DFT results

Pd<sub>16</sub>O (space group I-43m, cubic) / r2SCAN (remark: the magnetic order is undecided) / maximum local moment m<sub>max</sub> 0.20 μB / μ_0M_s 0.12 T / absolute value of the spin polarization at E<sub>F</sub> 31 % / magnetic energy difference ΔE = E<sub>other</sub> − E<sub>FM</sub> (lowest-energy other order) 1.2 meV per magnetic atom
Ti4Pb (space group I4/m) / r2SCAN / maximum local moment m<sub>max</sub> 0.76 μB / μ_0M_s 0.00 T / absolute value of the spin polarization at E<sub>F</sub> 0.00 % / magnetic energy difference ΔE = E<sub>other</sub> − E<sub>FM</sub> (lowest-energy other order) -40 meV per magnetic atom